First-principles data

1. *HCN → *CH + *N over Co(0001): harmonic transition-state theory on optB88-vdW//rev-vdW-DF2 (remark: the same calculation in rev-vdW-DF2 missed its lab check on barriers) log10(k$_f$/s⁻¹) at 200 °C 0.4, log10(k$_f$/s⁻¹) at 300 °C 2.6, log10(k$_f$/s⁻¹) at 400 °C 4.1, log10(k$_{rev}$/s⁻¹) at 300 °C, per site at unit coverages 2.0, log10 of the reactive sticking coefficient at 300 °C -0.1
2. CH$_3$C(C)OH + O → CH$_3$C(C)O + OH reaction with all species adsorbed on Ru(0001): harmonic transition-state theory on rev-vdW-DF2 (remark: this method missed its lab check on barriers; no saddle was found on the path) 200 °C forward rate constant per site at unit coverages, log10(k/s⁻¹) 7.9, 300 °C forward rate constant per site at unit coverages, log10(k/s⁻¹) 9.0, 400 °C forward rate constant per site at unit coverages, log10(k/s⁻¹) 9.7
3. the reaction SiF(CH3)2* → Si(CH3)2* + F* on Mo(110): harmonic transition-state theory on optB88-vdW//rev-vdW-DF2 (remark: the same calculation in rev-vdW-DF2 missed its lab check on barriers) log10(k$_f$/s⁻¹) at 200 °C 8.1, log10(k$_f$/s⁻¹) at 300 °C 9.0, log10(k$_f$/s⁻¹) at 400 °C 9.6, log10(k$_{rev}$/s⁻¹) at 300 °C, per site at unit coverages 9.2
4. surface reaction PH$_3$_ads → PH$_2$_ads + H_ads on NiSi(111), Ni/Si termination: harmonic transition-state theory on RPBE//rev-vdW-DF2 log10(k$_f$/s⁻¹) at 200 °C 9.0, log10(k$_f$/s⁻¹) at 300 °C 9.6, log10(k$_f$/s⁻¹) at 400 °C 10.0, log10(k$_{rev}$/s⁻¹) at 300 °C, per site at unit coverages 2.2, log10 of the reactive sticking coefficient at 300 °C -4.2
5. the reaction CH3CC* → CH3C* + C* on Rh(111): harmonic transition-state theory on r2SCAN+rVV10//rev-vdW-DF2 (remark: the same calculation in rev-vdW-DF2 missed its lab check on barriers; the slab's lower magnetic state isn't used) log10(k$_f$/s⁻¹) at 200 °C 5.6, log10(k$_f$/s⁻¹) at 300 °C 6.8, log10(k$_f$/s⁻¹) at 400 °C 7.7, log10(k$_{rev}$/s⁻¹) at 300 °C, per site at unit coverages 0.8
6. SiI$_2$_ads → SiI_ads + I_ads on silicon-terminated NbSi$_2$(10$\bar{1}$2): harmonic transition-state theory on optB88-vdW//rev-vdW-DF2 (remark: the same calculation in rev-vdW-DF2 missed its lab check on barriers; the surface itself rearranges) log10(k$_f$/s⁻¹) at 200 °C 12.2, log10(k$_f$/s⁻¹) at 300 °C 12.3, log10(k$_f$/s⁻¹) at 400 °C 12.3
7. CCN_ads → C2_ads + N_ads on aluminum-terminated Al$_3$Ta(110): harmonic transition-state theory on RPBE//rev-vdW-DF2 log10(k$_f$/s⁻¹) at 200 °C -3.1, log10(k$_f$/s⁻¹) at 300 °C -0.3, log10(k$_f$/s⁻¹) at 400 °C 1.6, log10(k$_{rev}$/s⁻¹) at 300 °C, per site at unit coverages 4.3
8. the reaction SiHF2* → SiF2* + H* on Ir(111): harmonic transition-state theory on rev-vdW-DF2 (remark: this method missed its lab check on barriers; the saddle is mainly another motion than the bond's breaking) log10(k$_f$/s⁻¹) at 200 °C 11.7, log10(k$_f$/s⁻¹) at 300 °C 11.8, log10(k$_f$/s⁻¹) at 400 °C 11.9, log10(k$_{rev}$/s⁻¹) at 300 °C, per site at unit coverages 2.9
9. Ti(C$_6$H$_6$)$_2$* → Ti(C$_6$H$_6$)* + C$_6$H$_6$* on Si-terminated C54-TiSi$_2$(111): harmonic transition-state theory on RPBE//rev-vdW-DF2 (remark: the saddle is mainly another motion than the bond's breaking; the reactant is unbound in this method, so this means little) log10(k$_f$/s⁻¹) at 200 °C 6.7, log10(k$_f$/s⁻¹) at 300 °C 7.9, log10(k$_f$/s⁻¹) at 400 °C 8.7
10. reaction Ti(CH3CH(CH3)O)2(NH3)* → Ti(CH3CH(CH3)OH)(CH3CH(CH3)O)(NH2)* on N/Ti-terminated TiN(100): harmonic transition-state theory on rev-vdW-DF2 (remark: this method missed its lab check on barriers) log10(k$_f$/s⁻¹) at 200 °C 2.1, log10(k$_f$/s⁻¹) at 300 °C 3.9, log10(k$_f$/s⁻¹) at 400 °C 5.1, log10 k$_r$ (s⁻¹) for the reverse reaction at 300 °C 11.3
11. the reaction CH2CCCHCHC* → CHCCCHCHC* + H* on Al/Ir-terminated IrAl(110): harmonic transition-state theory on r2SCAN+rVV10//rev-vdW-DF2 (remark: the same calculation in rev-vdW-DF2 missed its lab check on barriers) log10(k$_f$/s⁻¹) at 200 °C 1.5, log10(k$_f$/s⁻¹) at 300 °C 3.5, log10(k$_f$/s⁻¹) at 400 °C 5.0, log10(k$_{rev}$/s⁻¹) at 300 °C, per site at unit coverages 1.4
12. the reaction CH3NH* → CH3N* + H* on Ni(111): harmonic transition-state theory on RPBE//rev-vdW-DF2 log10(k$_f$/s⁻¹) at 200 °C 7.8, log10(k$_f$/s⁻¹) at 300 °C 8.9, log10(k$_f$/s⁻¹) at 400 °C 9.6, log10(k$_{rev}$/s⁻¹) at 300 °C, per site at unit coverages 4.0
13. WBr₅(a) + Si(a) → WBr₄(a) + SiBr(a) on tetragonal WSi₂(112) (Si-terminated): harmonic transition-state theory on RPBE//rev-vdW-DF2 (remark: further bonds break past the saddle) 200 °C forward rate constant per site at unit coverages, log10(k/s⁻¹) 3.6, 300 °C forward rate constant per site at unit coverages, log10(k/s⁻¹) 5.1, 400 °C forward rate constant per site at unit coverages, log10(k/s⁻¹) 6.2
14. reaction HMe-amd* → Me-amd* + H* on Si-terminated NiSi2(111), HMe-amd: N,N'-dimethylacetamidine, Me-amd: N,N'-dimethylacetamidinate: harmonic transition-state theory on optB88-vdW//rev-vdW-DF2 (remark: the same calculation in rev-vdW-DF2 missed its lab check on barriers) log10(k$_f$/s⁻¹) at 200 °C 6.9, log10(k$_f$/s⁻¹) at 300 °C 8.0, log10(k$_f$/s⁻¹) at 400 °C 8.7, log10(k$_{rev}$/s⁻¹) at 300 °C, per site at unit coverages 4.3, log10 of the reactive sticking coefficient at 300 °C 0.0
15. ligand dissociation AlH(N(CH$_3$)$_2$)* → AlH* + N(CH$_3$)$_2$* on the Al/Rh-terminated (110) facet of RhAl: harmonic transition-state theory on RPBE//rev-vdW-DF2 log10(k$_f$/s⁻¹) at 200 °C -3.9, log10(k$_f$/s⁻¹) at 300 °C -1.3, log10(k$_f$/s⁻¹) at 400 °C 0.6, log10(k$_{rev}$/s⁻¹) at 300 °C, per site at unit coverages 10.7
16. formation of CH$_2$NCH* and H* from CH$_2$NCH$_2$* on the Mo/N-terminated β-Mo$_2$N(001) slab: harmonic transition-state theory on rev-vdW-DF2 (remark: this method missed its lab check on barriers; the program warned about an electronic state) log10(k$_f$/s⁻¹) at 200 °C 9.3, log10(k$_f$/s⁻¹) at 300 °C 10.0, log10(k$_f$/s⁻¹) at 400 °C 10.5, log10(k$_{rev}$/s⁻¹) at 300 °C, per site at unit coverages 7.0
17. MoO$_2$Cl$_2$_ads → MoOCl$_2$_ads + O_ads on silicon-terminated Mo$_3$Si(110): harmonic transition-state theory on RPBE//rev-vdW-DF2 (remark: it probably has a faster way to split) log10(k$_f$/s⁻¹) at 200 °C 7.7, log10(k$_f$/s⁻¹) at 300 °C 8.7, log10(k$_f$/s⁻¹) at 400 °C 9.5, log10(k$_{rev}$/s⁻¹) at 300 °C, per site at unit coverages 6.5, log10 of the reactive sticking coefficient at 300 °C -1.8
18. reaction Si2Cl6* → SiCl2SiCl3* + Cl* on Si-terminated CoSi2(111) precovered with 2.0 Co(Cp) per nm², supercell area of 1.49 nm²: harmonic transition-state theory on optB88-vdW//rev-vdW-DF2 (remark: the same calculation in rev-vdW-DF2 missed its lab check on clean surfaces' barriers; the barrier may be too low, as DFT didn't follow the whole path) log10(k$_f$/s⁻¹) at 200 °C 5.3, log10(k$_f$/s⁻¹) at 300 °C 6.8, log10(k$_f$/s⁻¹) at 400 °C 7.8, log10(k$_{rev}$/s⁻¹) at 300 °C, per site at unit coverages -6.0, log10 of the reactive sticking probability at 300 °C, assuming no blocking by the layer -2.7
19. reaction Ti(CH3)(Cp)* → Ti(CH3)* + (Cp)* on Al-terminated Al3Ti(110): harmonic transition-state theory on r2SCAN+rVV10//rev-vdW-DF2 (remark: the same calculation in rev-vdW-DF2 missed its lab check on barriers; the saddle has no imaginary mode on a rigid slab; a much lower path may exist; DFT didn't follow the whole path) log10(k$_f$/s⁻¹) at 200 °C -5.8, log10(k$_f$/s⁻¹) at 300 °C -2.2, log10(k$_f$/s⁻¹) at 400 °C 0.3, log10(k$_{rev}$/s⁻¹) at 300 °C, per site at unit coverages 7.7
20. reaction Al(iPr-amd)* → Al* + iPr-amd* on Al/Ni-terminated NiAl(110), iPr-amd: N,N'-diisopropylacetamidinate: harmonic transition-state theory on rev-vdW-DF2 (remark: this method missed its lab check on barriers) log10(k$_f$/s⁻¹) at 200 °C -10.2, log10(k$_f$/s⁻¹) at 300 °C -6.4, log10(k$_f$/s⁻¹) at 400 °C -3.8, log10(k$_{rev}$/s⁻¹) at 300 °C, per site at unit coverages 5.8
21. Ta(CH$_3$O)$_2$(NH$_3$)(ads) → Ta(CH$_3$O)(NH$_3$)(ads) + CH$_3$O(ads) on ε-TaN(10$\bar{1}$1) (N termination): harmonic transition-state theory on optB88-vdW//rev-vdW-DF2 (remark: the same calculation in rev-vdW-DF2 missed its lab check on barriers) log10(k$_f$/s⁻¹) at 200 °C 5.6, log10(k$_f$/s⁻¹) at 300 °C 7.0, log10(k$_f$/s⁻¹) at 400 °C 8.0, log10(k$_{rev}$/s⁻¹) at 300 °C, per site at unit coverages 4.6
22. SiClI$_2$* → SiClI* + I* step on the Si-terminated IrSi(011) slab (axes b < a < c): harmonic transition-state theory on optB88-vdW//rev-vdW-DF2 (remark: the same calculation in rev-vdW-DF2 missed its lab check on barriers) log10(k$_f$/s⁻¹) at 200 °C 12.4, log10(k$_f$/s⁻¹) at 300 °C 12.4, log10(k$_f$/s⁻¹) at 400 °C 12.5, log10(k$_{rev}$/s⁻¹) at 300 °C, per site at unit coverages 6.4
23. reaction Ti(CH3CH(CH3)O)* → Ti(CH3C(CH3)O)* + H* on Al-terminated γ-TiAl(110): harmonic transition-state theory on optB88-vdW//rev-vdW-DF2 (remark: the same calculation in rev-vdW-DF2 missed its lab check on barriers; the barrier may be too low, as DFT didn't follow the whole path) log10(k$_f$/s⁻¹) at 200 °C 5.1, log10(k$_f$/s⁻¹) at 300 °C 6.4, log10(k$_f$/s⁻¹) at 400 °C 7.3, log10(k$_{rev}$/s⁻¹) at 300 °C, per site at unit coverages 6.6
24. the reaction Al(iPr-amd)(C2H5)* → Al(iPr-amd)* + C2H5* on Al/Co-terminated CoAl(110), iPr-amd: N,N'-diisopropylacetamidinate: harmonic transition-state theory on optB88-vdW//rev-vdW-DF2 (remark: the same calculation in rev-vdW-DF2 missed its lab check on barriers) log10(k$_f$/s⁻¹) at 200 °C 11.2, log10(k$_f$/s⁻¹) at 300 °C 11.6, log10(k$_f$/s⁻¹) at 400 °C 11.9, log10(k$_{rev}$/s⁻¹) at 300 °C, per site at unit coverages 7.8